DFT results

gas-phase dissociative ionization e⁻ + NiCp(OH) → NiCp + OH⁺ + 2 e⁻ by B2GP-PLYP-D3(BJ)//ωB97X-D3(BJ) (remark: not checked against measurements) => thermochemical threshold energy at 0 K 16.41 eV
gas-phase dissociative electron attachment e⁻ + AlCl2(NHtBu) → AlCl(NHtBu) + Cl⁻ by ωB97M-V//ωB97X-D3(BJ) (remark: not checked against measurements) => thermochemical threshold energy at 0 K 1.59 eV
gas-phase dissociative electron attachment e⁻ + ZrCl4(PMe3) → ZrCl3(PMe3) + Cl⁻ by PBE0-D3(BJ)//ωB97X-D3(BJ) (remark: not checked against measurements) => thermochemical threshold energy at 0 K 1.10 eV
the gas-phase dissociative electron attachment e⁻ + IrO3 → IrO2⁻ + O by CCSD(T)//ωB97X-D3(BJ) (remark: not checked against measurements; spin-contaminated) => thermochemical threshold energy at 0 K 0.57 eV